First-principles data

sodalite-type LaB3C3 by HSE => calculated bandgap 1.27 eV
PbICl (space group Pnma) by HSE => calculated bandgap 3.53 eV
Sn2MnF6 (space group No. 58) by r2SCAN+U => calculated bandgap 3.93 eV
PtFeF5 (space group No. 2) by r2SCAN+U => calculated bandgap 1.10 eV
BeCsPO4 (space group No. 216) by DD-r2SCANH with spin-orbit coupling => calculated bandgap 9.61 eV
NbTa2I7 (space group No. 139) by r2SCAN+rVV10 => calculated bandgap 0.26 eV
NH4H2PS2 (space group Cmme) by r2SCAN+D4 => calculated bandgap 3.44 eV
NaCl (space group No. 136) by GGA-PBE => calculated bandgap 4.84 eV; vs experiment: NaCl (phase not stated): band gap 8.5 eV (approximate, exciton absorption not clearly separated, optical absorption)
RbSrCl3 (space group Pnma) by G0W0 with spin-orbit coupling => calculated bandgap 8.26 eV
Co3Se4 (space group C2/m) by GGA-PBE => calculated bandgap 0.00 eV
V4TiC4 (space group No. 87) by GGA-PBEsol => calculated bandgap 0.00 eV
half-Heusler SnPdTi by HSE => calculated bandgap 0.73 eV
Ta2O3Cl4 (space group No. 12) by HSE => calculated bandgap 4.27 eV
Os2SbAsTe2 (space group No. 2) by HSE => calculated bandgap 1.61 eV
IrNaCs2F6 (space group No. 164) by r2SCAN+rVV10 => calculated bandgap 3.14 eV
CdSb6S8I4 (space group No. 2) by HSE => calculated bandgap 2.14 eV